Calculated properties

clean (0001) surface of ruthenium, Si atom (in C4H12N2Si; bonded to 2 N, and to 2 Ru of the surface) of reacted SiH2(NMe2)2 (split into C4H13N2Si (on Ru) and H (on Ru)), 0.99 nm⁻² coverage; r2SCAN ΔSCF on r2SCAN+rVV10 geometries (remark: its lab check passed, but had no case like this; other products may be lower); Si 2p3/2 core-electron binding energy (CEBE) from EF on a scale anchored to one measured line 100.09 eV
YAG (Y3Al5O12) [Ia-3d], Ta on Al's site, on the 16a site with 6 O neighbours at a mean 1.92 Å; r2SCAN (remark: this charge state isn't settled); Q_Bader(Ta), q = 0 2.27 e
CaTiO3 (perovskite, 8 f.u.) with N-for-O substitution (×2) and O vacancy (×1), relaxed to zero stress, lowest-energy configuration sampled, SG P1; PBEsol (remark: not checked against measurements); frequency of the lowest optical mode at Γ in the 39-atom cell without LO-TO splitting 68 1/cm; highest optic-mode wavenumber at the Brillouin-zone centre (cell of 39 atoms, LO–TO splitting omitted) 988 1/cm
gaseous SbO2⁺, triplet, cation of: antimony dioxide; B2GP-PLYP-D3(BJ)//ωB97X-D3(BJ) (remark: the singlet is spin-contaminated, so the true gap is probably about twice this; a ground state's spin is unsure); ΔE(triplet → singlet) excluding zero-point energy 0.05 eV
gas-phase dissociative ionization e⁻ + pyrrolidine → NC4H8⁺ (rearranged) + H + 2 e⁻; B2GP-PLYP-D3(BJ)//ωB97X-D3(BJ) (remark: this method's mean absolute error is over its lab check's limit); Eth (thermochemical, 0 K) 8.94 eV
second intermediate in the aqueous cleavage of the Si-O bond of Si(OH)3-OSiF3 (a cluster model of SiO2) by water, 3 further explicit waters, in pure water, associative path; at this point: adduct; ωB97M-V/SMD//B3LYP-D4; Wiberg bond index (WBI) for the Si-O bond to the departing group 0.48; IAO-derived charge of the silicon center 1.88 e; IAO charge on the leaving O -1.04 e
free-standing (111) slab of polar orthorhombic (Pca21) Hf0.5Zr0.5O2 with 3 cation layers, P along c, Hf and Zr ordered on alternate planes, F substituted for 4 O per 45 Å² on each face, 2 F per O removed; r2SCAN+rVV10 (remark: not checked against measurements; it may have no barrier to the lower form; only metastable); interlayer relaxation between cation layers 1 and 2 relative to the bulk (numbered from the positive polar surface) 5.2 %; interlayer relaxation between cation layers 2 and 3 relative to the bulk (numbered from the positive polar surface) 6.1 %
gaseous IrClBr⁺, quintet, cation of: bromochloroiridium; ωB97X-D3(BJ) (remark: a ground state's spin is unsure); E_ZPE 0.050 eV